| crystal | space group | theory | calculated density [g/cc] | energy relative to competing phases [meV/atom] | E_coh [eV/atom] | density of states at the Fermi level [per eV per atom] |
|---|---|---|---|---|---|---|
| K₂Na₄AlO₃ | No. 2 | DFT (r2SCAN) | 1.33 | 138 | 3.24 | 0.22 |
| V₂Mn₅Co₂Al₃ | No. 107 | DFT (r2SCAN) | 6.12 | 16 | 4.17 | 0.40 |